Calculated properties

crystal, system, theory, remark, defect level (+1/0) above the valence band edge of monolayer MoS₂ [eV]
S vacancy near the interface of an amorphous SiO₂ layer on a MoS₂ monolayer, "z = 1.5 Å into the ML MoS₂ from interface 2, site with 3 Mo nearest neighbours", r2SCAN+rVV10, one site in one model; one charge is only metastable; the defect moves or rebonds away from this site; not converged with the cell's size; the same calculation in HSE06 missed its lab check, -0.03
an O dangling bond (backed by three Hf) near the interface of amorphous HfO2 on monolayer MoS2, 1.5 Å into the amorphous HfO2 from interface 2, TASK, one site in one model; a metastable level in HSE06; the defect moves or rebonds away from this site; the same calculation in HSE06 missed its lab check, 0.35